{"formula": "zincblende AlAs", "sg": "F-43m, cubic", "case": "Si_Al-Te_As pair, charge 0, atom: Te with 3 Al at 2.63 to 2.64 Å, part of the defect", "xc": "DFT (r2SCAN)", "Te Bader charge q (ground state) [e]": -1.33}